Computed values

Within DFT-HSE06, GaNi4Ti (space group F-43m) (cell parameters taken from ZrNi4Ga) is found to have a theoretical energy gap of 0.00 eV.

AlN (space group R3m) (+1.6% [0001] uniaxial strain, lateral dimensions fixed) was studied in vdW-DF-cx, where its theoretical energy gap equals 3.78 eV. Experimentally, unstrained AlN (wurtzite, P63mc) has a band gap of 6.2 eV (298 K).

GaInSTe2 (space group Cc) was studied in MN12-SX, where its theoretical energy gap equals 1.89 eV.

SnIrSe4 (space group C2/m) (-0.8% equibiaxial strain in (100)) was studied in vdW-DF-cx, where its theoretical energy gap equals 0.00 eV.